DFT results

* MnRhP (Pnma), (010) surface, 7.2 Å film: HSE electron work function 4.4 eV
* CaPd2Sn (Pmmn), (010) surface, 10.2 Å film: r²SCAN electron work function 3.9 eV